SbBO₄ (I4₁/amd) by HSE06 hybrid DFT => theoretical band gap 3.52 eV
NaLi₂CrF₆ (R3) by HSE06 hybrid DFT => theoretical band gap 6.02 eV
YbGeI4 (C2/m) by HSE06 hybrid DFT => theoretical band gap 2.03 eV
WCrIr₂ (Pmm2) by r2SCAN meta-GGA => theoretical band gap 0.00 eV
PbY2O2 (I4/mmm) by r2SCAN meta-GGA => theoretical band gap 0.00 eV
ZrBi₂ (Pnnm) by r²SCAN+rVV10 => theoretical band gap 0.00 eV
Na₃TlRh₂O₆ (C2/m) by HSE06 hybrid DFT => theoretical band gap 2.70 eV
In₃Ga₅O₁₂ (Ia3̄d) by HSE06 hybrid DFT => theoretical band gap 3.39 eV